DFT results

According to PET-MAD-S 1.6 (machine-learned potential), In2S3 in R-3c (+1.8% shear strain between [11-20] and [1-100]) has an E<sub>strained</sub> − E<sub>unstrained</sub> of 0.572 meV per atom and a stress in shear of 0.476 GPa.
At the BEEF-vdW level, BaCuO<sub>2</sub> in Cmmm, #65 (uniaxially strained by -0.8% along [010]) shows an E<sub>strained</sub> − E<sub>unstrained</sub> of 0.685 meV per atom and a uniaxial stress (+ tensile, − compressive) of -1.568 GPa.